* fcc Ir(111) with a thin melt-quenched TaN overlayer, surface cell of 102 Å², layer of 45 atoms/nm², ensemble average over 2 samples: LAK + Boltzmann transport (remark: the same calculation in r2SCAN missed its lab check; a learned potential made the layer) complement of the specularity parameter, 1 - p (0 for specular scattering) 0.744, (ρ − ρ_bulk)·d per surface of a thick film 4.41 μΩ cm nm
* Al-terminated CsCl-type NiAl(111) with 15.6 O atoms per nm², deposited at random and annealed, mean of 2 samples, 128 Å² surface cell: r²SCAN + Boltzmann transport (remark: this method missed its lab check on pure metals) complement of the specularity parameter, 1 - p (0 for specular scattering) 0.835, (ρ − ρ_bulk)·d per surface of a thick film 13.18 μΩ cm nm
* F/Ir(100) (fcc Ir) at 7.6 F atoms/nm² after random deposition and annealing, mean of 2 realizations, slab cross-section 118 Å²: PBEsol + spin-orbit coupling + Boltzmann transport (remark: the same calculation in r2SCAN missed its lab check) complement of the specularity parameter, 1 - p (0 for specular scattering) 0.790, (ρ − ρ_bulk)·d per surface of a thick film 6.07 μΩ cm nm
* fcc Al(111) with one surface Al vacancy per cell, 111 Å² surface cell: r²SCAN + Boltzmann transport (remark: this method missed its lab check) complement of the specularity parameter, 1 - p (0 for specular scattering) 0.629, (ρ − ρ_bulk)·d per surface of a thick film 5.96 μΩ cm nm, diffuse scattering cross section per defect 16.9 Å², ρt (defective) − ρt (clean), scaled to an areal defect density of 1 nm⁻² 1.60 μΩ cm nm
* fcc Rh(111) with 8.0 O atoms per nm², deposited at random and annealed, mean of 2 samples, 100 Å² surface cell: LAK + Boltzmann transport (remark: the same calculation in r2SCAN missed its lab check) complement of the specularity parameter, 1 - p (0 for specular scattering) 0.910, (ρ − ρ_bulk)·d per surface of a thick film 4.71 μΩ cm nm
* Al-terminated C15 Al2Sc(111) with a flat, clean surface, cut with its top layer 1.64 Å above the next (Sc) layer, primitive surface cell: r²SCAN + Boltzmann transport (remark: this method missed its lab check on pure metals) complement of the specularity parameter, 1 - p (0 for specular scattering) 0.507, (ρ − ρ_bulk)·d per surface of a thick film 13.37 μΩ cm nm, surface diffuseness 1 − p of the unrelaxed structure (0 = fully specular) 0.503, surface-scattering contribution to the resistivity–thickness product per surface, thick-film limit, for fully diffuse scattering (p = 0) 26.39 μΩ cm nm
* Al-terminated θ-CuAl2(110) under a thin melt-quenched SiO2 layer deposited with about 4 extra O atoms per nm², layer of 43 atoms per nm², mean of 2 samples, cut with its top layer 1.35 Å above the next (Al) layer, termination variant 1, 163 Å² surface cell: LAK + Boltzmann transport (remark: the same calculation in r2SCAN missed its lab check on pure metals; a learned potential made the layer) complement of the specularity parameter, 1 - p (0 for specular scattering) 0.748, dρ/d(1/t) per surface in the thick-film limit, averaged over transport directions 10.05 μΩ cm nm, excess resistivity × film thickness per surface, thick-film limit, for current flow along [001] 9.12 μΩ cm nm, excess resistivity × film thickness per surface, thick-film limit, for current flow along [1-10] 10.99 μΩ cm nm
* bare, smooth P6322-Al5W (0001) facet ending in an aluminum layer, 1×1 lateral periodicity: r²SCAN + Boltzmann transport (remark: this method missed its lab check on pure metals) complement of the specularity parameter, 1 - p (0 for specular scattering) 0.007, (ρ − ρ_bulk)·d per surface of a thick film 0.31 μΩ cm nm, surface diffuseness 1 − p of the unrelaxed structure (0 = fully specular) 0.015, surface-scattering contribution to the resistivity–thickness product per surface, thick-film limit, for fully diffuse scattering (p = 0) 42.64 μΩ cm nm
* silicon-terminated (111) face of fluorite-structured NiSi2 with 15.9 oxygen atoms per square nanometer added at random and subsequently annealed, 151 Å² surface cell, as-cut distance 0.78 Å from the topmost layer to the (Ni) layer beneath, average of 2 structures: PBEsol + Boltzmann transport (remark: the same calculation in r2SCAN missed its lab check on pure metals) complement of the specularity parameter, 1 - p (0 for specular scattering) 0.746, (ρ − ρ_bulk)·d per surface of a thick film 21.12 μΩ cm nm
* hcp-Ru(0001) slab with one S atom adsorbed per supercell, A = 101 Å² per surface cell: r²SCAN + Boltzmann transport (remark: this method missed its lab check) complement of the specularity parameter, 1 - p (0 for specular scattering) 0.376, (ρ − ρ_bulk)·d per surface of a thick film 2.69 μΩ cm nm, diffuse scattering cross section per defect 34.6 Å², ρt (defective) − ρt (clean), scaled to an areal defect density of 1 nm⁻² 2.47 μΩ cm nm
* D513 Cu2Al3(11-20) roughened by a half-monolayer strip of its own atoms between two straight steps, neighbouring steps ca. 14.2 Å apart, surface area 142 Å² per cell: PBEsol + Boltzmann transport (remark: the same calculation in r2SCAN missed its lab check on pure metals) complement of the specularity parameter, 1 - p (0 for specular scattering) 0.594, dρ/d(1/t) per surface in the thick-film limit, averaged over transport directions 15.99 μΩ cm nm, per-surface coefficient of the 1/thickness term in thick-film resistivity along [0001], parallel to the step edges 18.72 μΩ cm nm, Δρ_⊥·t per surface in the large-thickness limit (current across the steps, along [1-100]) 13.25 μΩ cm nm
* Si-terminated MnP-type IrSi(001) with a flat, clean surface, cut with its top layer 0.89 Å above the next (Ir) layer, primitive surface cell: PBEsol + Boltzmann transport (remark: the same calculation in r2SCAN missed its lab check on pure metals) complement of the specularity parameter, 1 - p (0 for specular scattering) 0.669, dρ/d(1/t) per surface in the thick-film limit, averaged over transport directions 52.41 μΩ cm nm, excess resistivity × film thickness per surface, thick-film limit, for current flow along [010] 0.21 μΩ cm nm, excess resistivity × film thickness per surface, thick-film limit, for current flow along [100] 104.98 μΩ cm nm, surface diffuseness 1 − p of the unrelaxed structure (0 = fully specular) 0.516, surface-scattering contribution to the resistivity–thickness product per surface, thick-film limit, for fully diffuse scattering (p = 0) 78.31 μΩ cm nm
* bcc W(100) with an ordered adlayer of one O atom per primitive surface cell, 1×1 lateral periodicity: PBEsol + Boltzmann transport (remark: the same calculation in r2SCAN missed its lab check; the bare face reconstructs in a wider cell; the layer's order was imposed; the layer has no moiré or disorder to scatter from) complement of the specularity parameter, 1 - p (0 for specular scattering) 0.324, (ρ − ρ_bulk)·d per surface of a thick film 5.61 μΩ cm nm
* CsCl-type IrAl(110) under a thin melt-quenched SiO2 layer deposited with about 4 extra O atoms per nm², layer of 41 atoms per nm², mean of 2 samples, 101 Å² surface cell: PBEsol + Boltzmann transport (remark: the same calculation in r2SCAN missed its lab check on pure metals; a learned potential made the layer; a wider cell would probably scatter more) complement of the specularity parameter, 1 - p (0 for specular scattering) 0.468, dρ/d(1/t) per surface in the thick-film limit, averaged over transport directions 19.10 μΩ cm nm, excess resistivity × film thickness per surface, thick-film limit, for current flow along [001] 14.15 μΩ cm nm, excess resistivity × film thickness per surface, thick-film limit, for current flow along [1-10] 23.87 μΩ cm nm
* O/Al3Zr(111) (L1_2, 1 adatom/cell), A = 116 Å² per surface cell: r²SCAN + Boltzmann transport (remark: this method missed its lab check on pure metals; a wider cell would probably scatter more) complement of the specularity parameter, 1 - p (0 for specular scattering) 0.531, (ρ − ρ_bulk)·d per surface of a thick film 9.33 μΩ cm nm, diffuse scattering cross section per defect 4.6 Å², ρt (defective) − ρt (clean), scaled to an areal defect density of 1 nm⁻² 0.80 μΩ cm nm
* fcc-Cu(111) + 1 O adatom/cell, A = 89 Å² per surface cell: PBEsol + Boltzmann transport (remark: the same calculation in r2SCAN missed its lab check) complement of the specularity parameter, 1 - p (0 for specular scattering) 0.447, (ρ − ρ_bulk)·d per surface of a thick film 5.17 μΩ cm nm, diffuse scattering cross section per defect 21.8 Å², ρt (defective) − ρt (clean), scaled to an areal defect density of 1 nm⁻² 2.52 μΩ cm nm